Calculated properties

At the HSE06 on r2SCAN geometries level, a Ga atom (bonded to 4 O; 3.21 Å from the defect) at an O vacancy with one H 2.1 Å away (charge -1; as H on metal; the missing O was bonded to 1 Ga and 2 Zn; the metals nearest to the vacant site are Ga at 1.4 Å, Zn at 1.7 Å, Zn at 1.7 Å, Zn at 2.9 Å and Ga at 3.2 Å) in amorphous Ga-Zn-O with Ga:Zn = 1:5 (remark: such values missed their lab check; a learned potential made the glass; metals trap two of the electrons, and in HSE06 such forms are almost never as stable as charge +1) shows a quadrupole coupling C_Q of ⁷¹Ga of 12.9 MHz. At the LAK on r2SCAN geometries level, a Ga atom (bonded to 4 O; 3.14 Å from the defect) at an O vacancy holding one H (charge -1; as H on metal; the missing O was bonded to 1 In and 3 Ga; nearest metals Ga at 1.8 Å, Ga at 2.0 Å, In at 2.5 Å, Ga at 2.5 Å and Ga at 3.1 Å) in In-Ga-Zn oxide (amorphous, 1:4:1 metal atomic ratio) (remark: such values missed their lab check; a learned potential made the glass; metals trap two of the electrons, and in HSE06 such forms are almost never as stable as charge +1) shows a quadrupole coupling C_Q of ⁷¹Ga of 22.6 MHz. According to HSE06 on r2SCAN geometries, a Ga atom (bonded to 4 O; to 5 O without the defect; 2.84 Å from the defect) at an O vacancy holding one H (charge +1; as H on metal; the missing O was bonded to 1 In and 2 Ga; nearest metals Ga at 1.8 Å, In at 1.9 Å, Ga at 2.8 Å, Ga at 3.3 Å and Ga at 3.4 Å) in amorphous In-Ga-Zn oxide (In:Ga:Zn = 2:3:1) (remark: such values missed their lab check; a learned potential made the glass) has a quadrupole coupling C_Q of ⁷¹Ga of -27.9 MHz. At the r2SCAN meta-GGA level, a Ga atom (with a share of the trapped electrons; neighbours O at 1.82, 1.92 and 2.02 Å; nearest metal Ga at 2.56 Å; 1.54 Å from the defect) at an O vacancy (charge 0; the missing O was bonded to 3 Ga; nearest metals Ga at 1.5 Å, Ga at 1.8 Å, Ga at 2.4 Å, Ga at 2.9 Å and In at 3.6 Å) in amorphous In-Ga-O with In:Ga = 1:5 (remark: such values missed their lab check; a learned potential made the glass) shows a quadrupole coupling C_Q of ⁷¹Ga of -22.1 MHz and a field-gradient asymmetry η of 0.76. At the r2SCAN meta-GGA level, a Ga atom (bonded to 4 O; 3.32 Å from the defect) at interstitial H (charge -1; as H on metal; nearest metals In at 1.8 Å, In at 2.1 Å, In at 3.1 Å, Ga at 3.3 Å and Ga at 3.3 Å) in amorphous In-Ga oxide (In:Ga = 1:1) (remark: such values missed their lab check; a learned potential made the glass; usually not the lowest form at this charge; includes a lasting rearrangement of the glass) shows a quadrupole coupling C_Q of ⁷¹Ga of -8.5 MHz and a field-gradient asymmetry η of 0.70. According to HSE06 on r2SCAN geometries, a Ga atom (with a share of the trapped electrons; neighbours O at 1.97, 1.97, 2.04 and 2.08 Å; nearest metal Ga at 2.44 Å; 2.24 Å from the defect) at interstitial H (charge -1; as a hydroxyl; nearest metals Ga at 2.2 Å, Zn at 2.5 Å, Ga at 2.5 Å, Ga at 2.7 Å and Ga at 3.1 Å) in amorphous Ga-Zn-O with Ga:Zn = 5:1 (remark: such values missed their lab check; a learned potential made the glass; metals trap two of the electrons; includes a lasting rearrangement of the glass) has a quadrupole coupling C_Q of ⁷¹Ga of -24.5 MHz and a field-gradient asymmetry η of 0.71. According to r2SCAN meta-GGA, a Ga atom (bonded to 4 O; 3.54 Å from the defect) at an O vacancy holding one H (charge -1; as H on metal; the missing O was bonded to 4 Zn; nearest metals Zn at 1.6 Å, Zn at 1.8 Å, Zn at 1.8 Å, Zn at 2.3 Å and Zn at 3.1 Å) in In-Ga-Zn oxide (amorphous, 1:3:6 metal atomic ratio) (remark: such values missed their lab check; a learned potential made the glass; metals trap two of the electrons, and in HSE06 such forms are almost never as stable as charge +1) has a quadrupole coupling C_Q of ⁷¹Ga of -7.4 MHz and a field-gradient asymmetry η of 0.24. According to r2SCAN meta-GGA, a Ga atom (with a share of the trapped electrons; neighbours O at 1.89, 1.89 and 1.94 Å; nearest metal Ga at 2.43 Å; 1.22 Å from the defect) at an O vacancy holding one H (charge -1; as H on metal; the missing O was bonded to 3 Ga; nearest metals Ga at 1.2 Å, Ga at 1.8 Å, Ga at 2.8 Å, Ga at 2.9 Å and Zn at 3.5 Å) in amorphous Ga-Zn-O with Ga:Zn = 2:1 (remark: such values missed their lab check; a learned potential made the glass; metals trap two of the electrons) has a quadrupole coupling C_Q of ⁷¹Ga of 16.7 MHz and a field-gradient asymmetry η of 0.69.